Computed values

Calculations on BaAl2H2 in P-3m1 with LDA (VWN) yield an average DOS within approximately ±0.2 eV of the Fermi level of 0.063 states/eV per atom.
Calculations on cubic Ti2WNi in Fm-3m with HSE06 yield a lowest zone-center optical phonon frequency (negative if imaginary) of 198.5 cm-1.